the (001) Rb₂Te₅ surface (space group C2/m) (10.2 Å thick film) was studied in DFT-r2SCAN, where its specific surface energy equals 0.17 J/m2.

Within DFT-r2SCAN, the (001) surface of CaIr4Si2 (space group P42/mnm) (5.7 Å film) is found to have a WF of 4.63 eV.

Substitutional antimony on the chromium site (Sb(Cr)) (site 1 of 2) in Cr₃C₂ (trichromium dicarbide) (space group Cmcm) (sublattice concentration 1/18) was studied in DFT-HSE06, where its DOS near E_F (about ±0.4 eV) equals 0.465 states/eV per atom.

NiIn3 (space group P42/mnm) was studied in DFT-HSE06, where its DOS near E_F (about ±0.4 eV) equals 0.379 states/eV per atom.

the (101) CaSc₂In₃ surface (space group P4/mmm) (13.6 Å thick film) was studied in PET-OMAD-S (machine-learned potential), where its specific surface energy equals 1.03 J/m2.

Within DFT-r2SCAN, Ni₆TiSi₂Ge₂ (space group Amm2) is found to have a mean interatomic distance between silicon and its 6 nearest neighbouring atoms of 2.299 Å.

Within DFT (LDA), the (101̄0) Hf₂IrAl₃ surface (space group P6₃/mmc) (13.5 Å thick film) is found to have a WF of 3.68 eV.

Within PET-OMAD-S (machine-learned potential), a neutral vacancy on the tantalum sublattice (V(Ta)) in ordered Ta₀.₅Nb₀.₅N (space group P3̄m1) (vs. pure elements, 36 atoms/cell) is found to have an energy of formation of 2.20 eV.

the (112̄0) TlTaF₆ surface (space group R3̄m) (3.9 Å thick film) was studied in DFT-HSE06 (remark: doubtful: it includes the strain energy of another functional's geometry), where its specific surface energy equals 0.05 J/m2.

Substitutional cadmium on the gold site (Cd(Au)) in LaAu₂Ge₂ (space group I4/mmm) (sublattice concentration 1/10) was studied in DFT-r2SCAN, where its DOS near E_F (about ±0.4 eV) equals 0.260 states/eV per atom.

Within DFT-HSE06, the (100) In₄Sn surface (space group P4/nbm) (12.9 Å thick film) is found to have a computed electronic band gap of 0.00 eV.

The (100) surface of Cu2ZnAl2 (space group Pmmn) (4.1 Å film) was studied in HISS, where its WF equals 4.44 eV.

Zr₃W₃N₄ (space group C2) was studied in DFT-r2SCAN, where its lattice parameter a equals 9.143 Å, its b equals 5.312 Å, its cell parameter along the c axis equals 6.074 Å, its ρ equals 11.50 g/cc, its average nearest-neighbor distance equals 2.123 Å and its β (conventional cell) equals 120.4 °.

Within DFT-r2SCAN, a neutral vacancy on the vanadium sublattice (v(V)) (next to 4 C and 2 N) in Hf₂V₂C₃N (space group Pmmm) (cell size N_atoms = 32) is found to have an average nearest-neighbor outward relaxation at the defect site of 0.134 Å and a maximum displacement of a host atom from its unrelaxed position of 0.188 Å.

The neutral aluminum self-interstitial (Alᵢ) in BaPt₄Al₆ (space group P6̄m2) (cell size N_atoms = 33) was studied in DFT-HSE06, where its DOS near E_F (about ±0.4 eV) equals 0.272 states/eV per atom.

A neutral Ga-on-Pt antisite in Ti3Pt2Ga (space group P4/mmm) (24-atom cell, from the pure elements) was studied in DFT-HSE06 (remark: doubtful: it includes the strain energy of another functional's geometry), where its energy of formation equals 0.86 eV.